Computed values

Within DFT (r2SCAN), Sr2MnTcO6 [I4/m] is found to have an atomic volume of 11.6 Å3/atom.